DFT results

Task: estimate the HSE06 (partly with r²SCAN force constants) + T-matrix and Boltzmann transport result for a Ti interstitial (Ti_i) in gallium arsenide (defect charge +1, spin moment 3 μB, concentration 1·10²⁰ cm⁻³, neglecting scattering by free electrons and holes) (remark: the same calculation in r2SCAN missed its lab check on dopants that give free carriers; the defect's scattering is probably a little low; leaves out scattering by the defect's spin or reorientation).
Answer: mean phonon-defect scattering rate τ⁻¹ at 0.5 THz from the force-constant perturbation VK alone 0.012 ns⁻¹, mean phonon-defect scattering rate τ⁻¹ at 1 THz from the force-constant perturbation VK alone 0.23 ns⁻¹, mean phonon-defect scattering rate τ⁻¹ at 1.5 THz from the force-constant perturbation VK alone 2.1 ns⁻¹, mean phonon-defect scattering rate τ⁻¹ at 2 THz from the force-constant perturbation VK alone 34 ns⁻¹, mean phonon-defect scattering rate τ⁻¹ at 3 THz from the force-constant perturbation VK alone 85 ns⁻¹ and mean phonon-defect scattering rate τ⁻¹ at 4 THz from the force-constant perturbation VK alone 26 ns⁻¹

Task: estimate the PBEsol (partly with r²SCAN force constants) + T-matrix and Boltzmann transport result for B on Zn's site in ZnInGaO4 (R3m) (ordered model, charge +1, no free-carrier scattering, 1e20 defects/cm³) (remark: the same calculation in r2SCAN missed its lab check on dopants that give free carriers; the defect's scattering is probably a little low; the real, disordered material conducts heat much less well).
Answer: mean phonon-defect scattering rate τ⁻¹ at 1 THz from the force-constant perturbation VK alone 0.58 ns⁻¹ and mean phonon-defect scattering rate τ⁻¹ at 1.5 THz from the force-constant perturbation VK alone 5.1 ns⁻¹